{"compound": "α-cristobalite SiO2(101) with 4.9 Cl per nm²", "system": "tetrakis(ethylmethylamido)hafnium adsorbed, 1.63 nm² cell", "method": "transition-state theory on r²SCAN+rVV10", "remark": "not checked against measurements", "log10 of the rate constant of molecular desorption in s⁻¹ (150 °C)": 12.2}
{"compound": "amorphous HfO2 with 6.7×10¹⁴ OH/cm²", "system": "HfCl4 adsorbed on a full inhibitor layer of benzoic acid (bound by PhCOOH + OH* → C7H5O2* + H2O; 5.0 per nm²), 1.19 nm² cell", "method": "transition-state theory on optB88-vdW//r²SCAN+rVV10", "remark": "not checked against measurements; one patch of a glass that a learned potential made; with estimated vibrations", "log10 of the rate constant of molecular desorption in s⁻¹ (150 °C)": 11.1, "log10 of the rate constant of molecular desorption in s⁻¹ (250 °C)": 12.1, "log10 of the rate constant of molecular desorption in s⁻¹ (350 °C)": 12.8}
{"compound": "clean Cu(111) surface", "system": "(ethylcyclopentadienyl)(pyrrolyl)ruthenium adsorbed on a full inhibitor layer of butanethiol (bound by BuSH → C4H9S* + ½ H2; 6.1 per nm²), less one molecule per cell,, 1.48 nm² cell", "method": "transition-state theory on optB88-vdW//r²SCAN+rVV10", "remark": "not checked against measurements; with estimated vibrations", "log10 of the rate constant of molecular desorption in s⁻¹ (150 °C)": 9.1, "log10 of the rate constant of molecular desorption in s⁻¹ (250 °C)": 10.8, "log10 of the rate constant of molecular desorption in s⁻¹ (350 °C)": 11.9}
{"compound": "a-Si3N4 with an areal density of 4.3 per nm² for NH2 and 4.3 per nm² for NH", "system": "HfCl4 adsorbed on a full inhibitor layer of octylphosphonic acid (bound by OctPO3H2 + NH2* → PC8H18O3* + NH3; 4.3 per nm²), 1.16 nm² cell", "method": "transition-state theory on HSE06-D3(BJ)//r²SCAN+rVV10", "remark": "not checked against measurements; one patch of a glass that a learned potential made; the slab has a lower form; with estimated vibrations", "log10 of the rate constant of molecular desorption in s⁻¹ (150 °C)": 12.0, "log10 of the rate constant of molecular desorption in s⁻¹ (250 °C)": 12.9}